Computed values

Task: estimate the optB88-vdW//r²SCAN+rVV10 result for the reaction [C2H5S2]* + MoO2Cl2 → Cl* + [C2H5S2]MoO2Cl at a full inhibitor layer of 1,2-ethanedithiol (bound by ethanedithiol + OH* → C2H5S2* + H2O; 2.7 per nm²) on amorphous Al2O3 film surface with an areal OH density of 7.2/nm² (1.11 nm² periodic slab model) (remark: not checked against measurements; an unconfirmed saddle; one patch of a glass that a learned potential made; the slab has a lower form).
Answer: transition-state level, with the zero of energy at the separated reactants -0.64 eV and transition-state energy relative to the adsorbed state 0.47 eV

Task: estimate the r²SCAN+rVV10 result for the reaction [C2H2N3]* + HfCp(NMe2)3 → NMe2* + [C2H2N3]Hf(C5H5)(NMe2)2 (HfCp(NMe2)3 = (cyclopentadienyl)tris(dimethylamido)hafnium) at a full inhibitor layer of 1,2,4-triazole (bound by triazole + OH* → C2H2N3* + H2O; 3.4 per nm²), less one molecule per cell, on amorphous SiO2 film surface with an areal OH density of 4.1/nm² (1.45 nm² periodic slab model) (remark: not checked against measurements; a higher saddle may lie on the way; an unconfirmed saddle; one patch of a glass that a learned potential made; the slab has a lower form).
Answer: transition-state level, with the zero of energy at the separated reactants -0.32 eV and transition-state energy relative to the adsorbed state 0.60 eV

Task: estimate the r²SCAN+rVV10 result for the reaction Mo(NMe2)4 → Mo(NMe2)3* + NMe2* (Mo(NMe2)4 = tetrakis(dimethylamido)molybdenum) at a full inhibitor layer of butanethiol (bound by BuSH → C4H9* + S* + ½ H2; 2.7 per nm²), less one molecule per cell, on clean (110) facet of W (1.48 nm² periodic slab model) (remark: not checked against measurements; the inhibitors move aside, over an unknown barrier; the top may be a constrained point on the way into the layer).
Answer: transition-state level, with the zero of energy at the separated reactants -0.20 eV and ΔETS, inhibited minus uninhibited surface, each at its best site 4.61 eV

Task: estimate the r²SCAN+rVV10 result for the reaction N-[C3H7Cl2Si]* + HfCl4 → N-HfCl3* + [C3H7Cl2Si]Cl at a full inhibitor layer of trichloro(propyl)silane (bound by Si(nPr)Cl3 + H* → SiC3H7Cl2* + HCl; 2.6 per nm²), less one molecule per cell, on amorphous Si3N4 with 4.3 NH2 and 4.3 NH per nm² (1.16 nm² cell) (remark: not checked against measurements; an unconfirmed saddle; its edge-sharing tetrahedra may be unusually reactive; one patch of a glass that a learned potential made; the slab has a lower form).
Answer: transition-state level, with the zero of energy at the separated reactants 0.96 eV and transition-state energy relative to the adsorbed state 1.50 eV